Calculated properties

Compound & Case & Theory & Remark & Result \\
\hline
one Ar atom on free-standing graphene with a divacancy rebuilt as three pentagons and three heptagons & at the TS for diffusion through the layer & r2SCAN+rVV10 & bonds of the sheet break open; the path crosses beside the opening & deformation energy of the sheet 11.49 eV; net spin moment 0.00 μB \\
one Ne atom on free-standing single-layer 1H-MoS2 with an opposite-face S divacancy of minimal separation & at the TS for diffusion through the layer & r2SCAN+rVV10 & bonds of the sheet break open & deformation energy of the sheet 4.15 eV; net spin moment 2 μB; size of the largest atomic moment that opposes the main one (in its PAW sphere) 1.12 μB; size of the largest atomic moment (in its PAW sphere) 1.50 μB \\
one N atom on free-standing graphene with a divacancy whose 4 rim atoms each carry one H & at the transition state for passing through & r2SCAN+rVV10 & - & deformation energy of the sheet 1.61 eV; net spin moment 1 μB \\
one He atom on free-standing monolayer 1H-MoS2 with a hole of one ring (three Mo and three S columns) & at the TS for diffusion through the layer & r2SCAN+rVV10 & the empty sheet may be in a higher spin state & deformation energy of the sheet -0.01 eV \\
single Si atom on free-standing 1L h-BN with a single B vacancy rimmed by 3 substitutional O atoms & at the TS for diffusion through the layer & r2SCAN+rVV10 & bonds of the sheet break open & deformation energy of the sheet 7.00 eV; net spin moment 0.00 μB \\